DFT results

[r2SCAN+rVV10] Mo(110) whose terrace holds 0.9 I atoms per nm², etch step *MoI2 + *I → MoI3(g) (the Mo is an adatom, and takes I from the terrace), 1.12 nm^2 surface supercell (remark: not checked against measurements): reaction energy with the products still adsorbed = 0.33 eV
[optB88-vdW//r2SCAN+rVV10] bare Ru(0001), reaction Hf(NMe2)4 → Hf(NMe2)3* + NMe2* (Hf(NMe2)4 = tetrakis(dimethylamido)hafnium) at a full inhibitor layer of trimethylamine (bound by NMe3 → C3H8N* + ½ H2; 3.2 per nm²), less one molecule per cell,, 1.57 nm² cell (remark: not checked against measurements; the inhibitors move aside, over an unknown barrier): ΔE_r for forming the adsorbed products from the non-interacting reactants = -0.45 eV
[HSE06-D3(BJ)//r2SCAN+rVV10] methyl-functionalized amorphous SiO2 (model of SiOCH) with 2.8 Si-CH3/nm² and 1.4 OH/nm², reaction O-H* + SiH3Cl → O-SiH2Cl* + H2, simulation cell cross-section 1.45 nm² (remark: not checked against measurements; one patch of a glass that a learned potential made; the slab may have a lower form): ΔE_r for forming the adsorbed products from the non-interacting reactants = -1.28 eV, ΔE_rxn (separated reactants → separated products) = -1.17 eV, desorption energy of the gaseous by-product = 0.11 eV